{"compound": "gaseous Nb(CF3)Cl4⁻", "system": "doublet, anion of: tetrachloro(trifluoromethyl)niobium", "method": "ωB97X-D3(BJ)", "Nb partial atomic charge (Hirshfeld) [e]": 0.57, "q_Hirshfeld(CF3) [e]": -0.46, "lowest Cl Hirshfeld atomic charge [e]": -0.38, "highest Hirshfeld charge on any Cl atom [e]": -0.23, "net Hirshfeld spin population at the Nb site": 0.81, "Hirshfeld spin population on the CF3 ligand": 0.03}
{"compound": "gaseous NbF4(NHtBu)⁻", "system": "doublet, anion of: (tert-butylamido)tetrafluoroniobium", "method": "ωB97X-D3(BJ)", "Nb partial atomic charge (Hirshfeld) [e]": 0.76, "lowest F Hirshfeld atomic charge [e]": -0.40, "highest Hirshfeld charge on any F atom [e]": -0.34, "net Hirshfeld charge of the tert-butylamide ligand [e]": -0.32, "net Hirshfeld spin population at the Nb site": 0.82, "lowest integrated spin density on a single F atom (Hirshfeld partitioning)": 0.01}